Calculated properties

Formula, Symmetry, Case, Functional, DOS near E_F (about ±0.2 eV) [states/eV per atom]
Rh3NiAl6, "P3m1, #156", "(11-20)-oriented surface, 6.2 Å slab", WC, 0.542
LaRu2Ge2, I4/mmm, "(100) surface, 6.4 Å film", r2SCAN meta-GGA, 0.725
rock-salt InSe, Fm-3m, "(001) surface, 17.4 Å film", r2SCAN meta-GGA, 0.412
Ti2Ta, -, "(10-11) slab, thickness ≈ 9 Å, Sc substituted for the outermost Ti", DFT (PBEsol), 1.460
Y2SnC, "P63/mmc, #194", "(10-10)-oriented surface, 6.2 Å slab", DFT (PBEsol), 0.814
Au6Ag5Sn, "C2/m, #12", "(010)-oriented surface, 13.1 Å slab", r2SCAN meta-GGA, 0.271
V3Cu2, "I4/mmm, #139", -, r2SCAN meta-GGA, 0.698
CoGa2, I4/mmm, "(100) surface, 5.9 Å film", r2SCAN meta-GGA, 0.585